monoclinic Pd9Te16N2 [C2/m], closely spaced dopants / rev-vdW-DF2 / density of states within about 0.4 eV of the Fermi level 0.513 states/eV per atom
trigonal strontium yttrium sulfide Sr2YS3 [P-3m1], neutral sulfur vacancy (V_{S}) (next to 6 Sr), supercell of 24 atoms / r²SCAN+SOC / density of states within about 0.4 eV of the Fermi level 0.288 states/eV per atom